Task: estimate the DFT-r2SCAN result for a Ga atom (bonded to 4 O; 3.90 Å from the defect) (the lower in shift of 2 such) at an O vacancy holding one H (charge -1; as H on metal; the missing O was bonded to 3 Ga; nearest metals Ga at 1.5 Å, Ga at 1.6 Å, Ga at 2.1 Å, Ga at 2.7 Å and Ga at 3.4 Å) in a-InGaZnO (In:Ga:Zn = 1:4:1) (remark: not checked against measurements; a learned potential made the glass; metals trap two of the electrons, and in HSE06 such forms are almost never as stable as charge +1; without the cell's charged background, about 0.2 eV higher per unit of positive charge; with the core hole its sign may differ).
Answer: initial-state Ga 1s binding-energy shift (relative to its element's mean in the defect-free film) -0.08 eV and initial-state Ga 1s binding-energy shift (relative to the same atom without the defect) 0.02 eV

Q: What does DFT-r2SCAN give for a Ga atom (bonded to 4 O; 3.98 Å from the defect) at an O vacancy (charge 0; the missing O was bonded to 1 Ga and 3 Zn; nearest metals Zn at 1.5 Å, Zn at 1.6 Å, Zn at 1.9 Å, Ga at 2.6 Å and Zn at 3.1 Å) in a-InGaZnO (In:Ga:Zn = 1:3:6) (remark: not checked against measurements; a learned potential made the glass; includes a lasting rearrangement of the glass; with the core hole its sign may differ)?
A: The initial-state Ga 1s binding-energy shift (relative to its element's mean in the defect-free film) is 0.17 eV and the initial-state Ga 1s binding-energy shift (relative to the same atom without the defect) is 0.28 eV.

Q: What does DFT-r2SCAN give for a Ga atom (neighbours O at 1.76, 1.84, 1.86 and 1.89 Å; nearest metal Ga at 2.81 Å) in low-density a-InGaZnO4 model with ρ = 4.75 g·cm⁻³ (pristine, quenched model 5) (remark: not checked against measurements; a learned potential made the glass)?
A: The initial-state Ga 1s binding-energy shift (relative to its element's mean in the defect-free film) is -0.24 eV.

Q: What does DFT-r2SCAN give for a Ga atom (bonded to 4 O; 3.08 Å from the defect) at interstitial H (charge -1; as a hydroxyl; nearest metals Ga at 2.6 Å, In at 2.6 Å, Ga at 2.6 Å, In at 2.7 Å and Ga at 3.1 Å) in a-InGaZnO (In:Ga:Zn = 2:2:1) (remark: not checked against measurements; a learned potential made the glass; it may ionize in a larger cell; metals trap two of the electrons, and in HSE06 such forms are almost never as stable as charge +1; without the cell's charged background, about 0.2 eV higher per unit of positive charge; with the core hole its sign may differ)?
A: The initial-state Ga 1s binding-energy shift (relative to its element's mean in the defect-free film) is 0.40 eV and the initial-state Ga 1s binding-energy shift (relative to the same atom without the defect) is 0.06 eV.

Q: What does DFT-r2SCAN give for a Ga atom (bonded to 4 O; 2.94 Å from the defect) at interstitial H (charge -1; as a hydroxyl; nearest metals Ga at 2.4 Å, In at 2.6 Å, In at 2.7 Å, Ga at 2.8 Å and Ga at 2.9 Å) in indium gallium oxide (amorphous, 1 In per 1 Ga) (remark: not checked against measurements; a learned potential made the glass; the structure isn't a minimum in HSE06; metals trap two of the electrons, and in HSE06 such forms are almost never as stable as charge +1; includes a lasting rearrangement of the glass; without the cell's charged background, about 0.2 eV higher per unit of positive charge; with the core hole its sign may differ)?
A: The initial-state Ga 1s binding-energy shift (relative to its element's mean in the defect-free film) is 0.13 eV and the initial-state Ga 1s binding-energy shift (relative to the same atom without the defect) is -0.20 eV.

Task: estimate the DFT-r2SCAN result for a Ga atom (bonded to 4 O; 3.25 Å from the defect) at interstitial H (charge -1; as a hydroxyl; nearest metals Ga at 2.4 Å, In at 2.7 Å, In at 2.8 Å, In at 2.8 Å and In at 3.2 Å) in indium gallium oxide (amorphous, 2 In per 1 Ga) (remark: not checked against measurements; a learned potential made the glass; it may ionize in a larger cell; metals trap two of the electrons, and in HSE06 such forms are almost never as stable as charge +1; without the cell's charged background, about 0.2 eV higher per unit of positive charge; with the core hole its sign may differ).
Answer: initial-state Ga 1s binding-energy shift (relative to its element's mean in the defect-free film) 0.37 eV and initial-state Ga 1s binding-energy shift (relative to the same atom without the defect) 0.29 eV

Q: What does DFT-r2SCAN give for a Ga atom (bonded to 4 O; 3.73 Å from the defect) at interstitial H (charge -1; as a hydroxyl; nearest metals Ga at 2.4 Å, In at 2.7 Å, In at 2.8 Å, Ga at 3.1 Å and Zn at 3.4 Å) in a-InGaZnO (In:Ga:Zn = 1:3:2) (remark: not checked against measurements; a learned potential made the glass; metals trap two of the electrons, and in HSE06 such forms are almost never as stable as charge +1; without the cell's charged background, about 0.2 eV higher per unit of positive charge; with the core hole its sign may differ)?
A: The initial-state Ga 1s binding-energy shift (relative to its element's mean in the defect-free film) is 0.03 eV and the initial-state Ga 1s binding-energy shift (relative to the same atom without the defect) is 0.09 eV.

Task: estimate the DFT-r2SCAN result for a Ga atom (bonded to 4 O; 3.08 Å from the defect) at interstitial H (charge -1; as H on metal; nearest metals Zn at 1.6 Å, Zn at 1.8 Å, Ga at 2.8 Å, Ga at 2.9 Å and Ga at 3.1 Å) in amorphous Ga-Zn oxide (Ga:Zn = 1:2) (remark: not checked against measurements; a learned potential made the glass; usually not the lowest form at this charge; without the cell's charged background, about 0.2 eV higher per unit of positive charge; with the core hole its sign may differ).
Answer: initial-state Ga 1s binding-energy shift (relative to its element's mean in the defect-free film) 0.08 eV and initial-state Ga 1s binding-energy shift (relative to the same atom without the defect) -0.14 eV

Task: estimate the DFT-r2SCAN result for a Ga atom (bonded to 4 O; 3.53 Å from the defect) at an O vacancy holding one H (charge +1; as H on metal; the missing O was bonded to 1 In, 1 Ga and 2 Zn; nearest metals In at 2.0 Å, Zn at 2.3 Å, Zn at 2.4 Å, Ga at 2.7 Å and Zn at 3.5 Å) in amorphous In-Ga-Zn oxide (In:Ga:Zn = 1:1:2) (remark: not checked against measurements; a learned potential made the glass; includes a lasting rearrangement of the glass; without the cell's charged background, about 0.2 eV higher per unit of positive charge; with the core hole its sign may differ).
Answer: initial-state Ga 1s binding-energy shift (relative to its element's mean in the defect-free film) 0.54 eV and initial-state Ga 1s binding-energy shift (relative to the same atom without the defect) -0.04 eV

Task: estimate the DFT-r2SCAN result for a Ga atom (bonded to 4 O; 3.69 Å from the defect) at interstitial H (charge -1; as a hydroxyl; nearest metals In at 2.7 Å, In at 2.7 Å, In at 2.7 Å, Ga at 2.8 Å and In at 3.2 Å) in indium gallium oxide (amorphous, 3 In per 1 Ga) (remark: not checked against measurements; a learned potential made the glass; metals trap two of the electrons, and in HSE06 such forms are almost never as stable as charge +1; includes a lasting rearrangement of the glass; without the cell's charged background, about 0.2 eV higher per unit of positive charge; with the core hole its sign may differ).
Answer: initial-state Ga 1s binding-energy shift (relative to its element's mean in the defect-free film) -0.18 eV and initial-state Ga 1s binding-energy shift (relative to the same atom without the defect) 0.04 eV

Task: estimate the DFT-r2SCAN result for a Ga atom (bonded to 4 O; to 5 O without the defect; 2.94 Å from the defect) at interstitial H (charge +1; as a hydroxyl; nearest metals Zn at 2.4 Å, In at 2.6 Å, In at 2.6 Å, Ga at 2.9 Å and Ga at 3.0 Å) in a-InGaZnO (In:Ga:Zn = 1:2:1) (remark: not checked against measurements; a learned potential made the glass; without the cell's charged background, about 0.2 eV higher per unit of positive charge; with the core hole its sign may differ).
Answer: initial-state Ga 1s binding-energy shift (relative to its element's mean in the defect-free film) -0.27 eV and initial-state Ga 1s binding-energy shift (relative to the same atom without the defect) -0.19 eV

Task: estimate the DFT-r2SCAN result for a Ga atom (bonded to 4 O; to 5 O without the defect; 2.13 Å from the defect) at an O vacancy (charge 0; the missing O was bonded to 3 Ga; nearest metals Ga at 1.5 Å, Ga at 1.8 Å, Ga at 2.1 Å, Ga at 3.2 Å and Ga at 3.5 Å) in amorphous In-Ga oxide (In:Ga = 1:5) (remark: not checked against measurements; a learned potential made the glass; with the core hole its sign may differ).
Answer: initial-state Ga 1s binding-energy shift (relative to its element's mean in the defect-free film) 0.25 eV and initial-state Ga 1s binding-energy shift (relative to the same atom without the defect) 0.32 eV

Task: estimate the DFT-r2SCAN result for a Ga atom (bonded to 5 O; 3.54 Å from the defect) at interstitial H (charge +1; as a hydroxyl; nearest metals Ga at 2.5 Å, Ga at 2.6 Å, Ga at 2.9 Å, Ga at 3.0 Å and Ga at 3.3 Å) in am-Ga2O3 (remark: not checked against measurements; a learned potential made the glass; without the cell's charged background, about 0.2 eV higher per unit of positive charge; with the core hole its sign may differ).
Answer: initial-state Ga 1s binding-energy shift (relative to its element's mean in the defect-free film) -0.14 eV and initial-state Ga 1s binding-energy shift (relative to the same atom without the defect) 0.17 eV

Q: What does DFT-r2SCAN give for a Ga atom (bonded to 5 O; 3.90 Å from the defect) at interstitial H (charge -1; as H on metal; nearest metals Ga at 1.5 Å, Ga at 2.2 Å, Ga at 2.8 Å, Ga at 3.1 Å and Ga at 3.7 Å) in indium gallium oxide (amorphous, 1 In per 2 Ga) (remark: not checked against measurements; a learned potential made the glass; usually not the lowest form at this charge; includes a lasting rearrangement of the glass; without the cell's charged background, about 0.2 eV higher per unit of positive charge; with the core hole its sign may differ)?
A: The initial-state Ga 1s binding-energy shift (relative to its element's mean in the defect-free film) is 0.02 eV and the initial-state Ga 1s binding-energy shift (relative to the same atom without the defect) is 0.00 eV.

Task: estimate the DFT-r2SCAN result for a Ga atom (bonded to 4 O; 3.55 Å from the defect) at an O vacancy holding one H (charge -1; as H on metal; the missing O was bonded to 3 Ga; nearest metals Ga at 1.9 Å, Ga at 1.9 Å, Ga at 2.3 Å, Zn at 3.2 Å and Ga at 3.3 Å) in amorphous Ga-Zn oxide (Ga:Zn = 2:1) (remark: not checked against measurements; a learned potential made the glass; metals trap two of the electrons, and in HSE06 such forms are almost never as stable as charge +1; without the cell's charged background, about 0.2 eV higher per unit of positive charge; with the core hole its sign may differ).
Answer: initial-state Ga 1s binding-energy shift (relative to its element's mean in the defect-free film) 0.65 eV and initial-state Ga 1s binding-energy shift (relative to the same atom without the defect) 0.08 eV

Task: estimate the DFT-r2SCAN result for a Ga atom (bonded to 4 O; 3.80 Å from the defect) at an O vacancy holding two H (charge 0; as two H on metals; the missing O was bonded to 2 In, 1 Ga and 1 Zn; nearest metals Zn at 1.9 Å, Ga at 2.1 Å, In at 2.5 Å, In at 3.1 Å and In at 3.6 Å) in a-InGaZnO (In:Ga:Zn = 3:2:1) (remark: not checked against measurements; a learned potential made the glass; with the core hole its sign may differ).
Answer: initial-state Ga 1s binding-energy shift (relative to its element's mean in the defect-free film) 0.45 eV and initial-state Ga 1s binding-energy shift (relative to the same atom without the defect) 0.10 eV

Q: What does DFT-r2SCAN give for a Ga atom (bonded to 4 O; 3.80 Å from the defect) at an O vacancy (charge 0; the missing O was bonded to 3 In and 1 Zn; nearest metals In at 1.7 Å, In at 2.1 Å, Zn at 2.3 Å, In at 2.4 Å and Zn at 3.3 Å) in a-InGaZnO (In:Ga:Zn = 4:1:1) (remark: not checked against measurements; a learned potential made the glass; it may ionize in a larger cell; with the core hole its sign may differ)?
A: The initial-state Ga 1s binding-energy shift (relative to its element's mean in the defect-free film) is 0.24 eV and the initial-state Ga 1s binding-energy shift (relative to the same atom without the defect) is 0.02 eV.

Q: What does DFT-r2SCAN give for a Ga atom (bonded to 6 O; to 5 O without the defect; 3.49 Å from the defect) at an O vacancy (charge 0; the missing O was bonded to 1 Ga and 2 Zn; nearest metals Ga at 1.4 Å, Zn at 1.6 Å, Zn at 2.2 Å, Ga at 3.1 Å and Ga at 3.5 Å) in gallium zinc oxide (amorphous, 1 Ga per 1 Zn) (remark: not checked against measurements; a learned potential made the glass; with the core hole its sign may differ)?
A: The initial-state Ga 1s binding-energy shift (relative to its element's mean in the defect-free film) is -0.09 eV and the initial-state Ga 1s binding-energy shift (relative to the same atom without the defect) is 0.04 eV.

Task: estimate the DFT-r2SCAN result for a Ga atom (neighbours O at 1.81, 1.84 and 1.85 Å; H at 1.63 Å; nearest metal Zn at 2.79 Å; 1.63 Å from the defect) at an O vacancy holding one H (charge +1; as H on metal; the missing O was bonded to 1 In, 1 Ga and 1 Zn; nearest metals Ga at 1.8 Å, In at 2.1 Å, Zn at 2.4 Å, In at 3.2 Å and Zn at 3.3 Å) in a-InGaZnO (In:Ga:Zn = 4:2:3) (remark: not checked against measurements; a learned potential made the glass; without the cell's charged background, about 0.2 eV higher per unit of positive charge; with the core hole its sign may differ).
Answer: initial-state Ga 1s binding-energy shift (relative to its element's mean in the defect-free film) 0.77 eV and initial-state Ga 1s binding-energy shift (relative to the same atom without the defect) 0.70 eV

Task: estimate the DFT-r2SCAN result for a Ga atom (bonded to 4 O; 2.61 Å from the defect) at interstitial H (charge +1; as a hydroxyl; nearest metals Ga at 2.4 Å, In at 2.4 Å, Zn at 2.5 Å, Ga at 2.6 Å and Ga at 2.9 Å) in a-InGaZnO (In:Ga:Zn = 2:3:1) (remark: not checked against measurements; a learned potential made the glass; without the cell's charged background, about 0.2 eV higher per unit of positive charge; with the core hole its sign may differ).
Answer: initial-state Ga 1s binding-energy shift (relative to its element's mean in the defect-free film) 0.09 eV and initial-state Ga 1s binding-energy shift (relative to the same atom without the defect) 0.07 eV

Q: What does DFT-r2SCAN give for a Ga atom (bonded to 5 O; 3.29 Å from the defect) at an O vacancy holding one H (charge -1; as H on metal; the missing O was bonded to 3 In and 1 Zn; nearest metals In at 1.7 Å, In at 2.1 Å, In at 2.5 Å, In at 2.7 Å and Zn at 3.7 Å) in a-InGaZnO (In:Ga:Zn = 3:1:2) (remark: not checked against measurements; a learned potential made the glass; it may ionize in a larger cell; metals trap two of the electrons, and in HSE06 such forms are almost never as stable as charge +1; without the cell's charged background, about 0.2 eV higher per unit of positive charge; with the core hole its sign may differ)?
A: The initial-state Ga 1s binding-energy shift (relative to its element's mean in the defect-free film) is -0.31 eV and the initial-state Ga 1s binding-energy shift (relative to the same atom without the defect) is 0.02 eV.

Q: What does DFT-r2SCAN give for a Ga atom (bonded to 4 O; 3.75 Å from the defect) at interstitial H (charge +1; as a hydroxyl; nearest metals Zn at 2.4 Å, Zn at 2.4 Å, In at 2.6 Å, Zn at 2.8 Å and Zn at 2.9 Å) in a-InGaZnO (In:Ga:Zn = 3:1:1) (remark: not checked against measurements; a learned potential made the glass; without the cell's charged background, about 0.2 eV higher per unit of positive charge; with the core hole its sign may differ)?
A: The initial-state Ga 1s binding-energy shift (relative to its element's mean in the defect-free film) is 0.14 eV and the initial-state Ga 1s binding-energy shift (relative to the same atom without the defect) is 0.01 eV.

Task: estimate the DFT-r2SCAN result for a Ga atom (bonded to 4 O; 3.60 Å from the defect) at an O vacancy holding one H (charge +1; as H on metal; the missing O was bonded to 1 In, 1 Ga and 1 Zn; nearest metals Ga at 1.6 Å, Zn at 2.0 Å, In at 2.4 Å, Zn at 3.5 Å and Zn at 3.7 Å) in a-InGaZnO (In:Ga:Zn = 2:1:2) (remark: not checked against measurements; a learned potential made the glass; without the cell's charged background, about 0.2 eV higher per unit of positive charge; with the core hole its sign may differ).
Answer: initial-state Ga 1s binding-energy shift (relative to its element's mean in the defect-free film) 0.33 eV and initial-state Ga 1s binding-energy shift (relative to the same atom without the defect) 0.27 eV